Calculated properties

Compound & Symmetry & Method & Isotropic shear modulus μ (Hill approximation) [GPa] & Young's modulus E in the Hill approximation [GPa] & Poisson's ratio (Hill) & Isotropic aggregate V$_{P}$ [km/s] & Polycrystalline shear wave velocity [km/s] & Debye temperature Θ$_{D}$ from the average sound velocity [K] \\
\hline
LiRbH$_{2}$Cl$_{4}$ & I222 & r²SCAN & 6.56 & 17.25 & 0.314 & 3.351 & 1.743 & 205.1 \\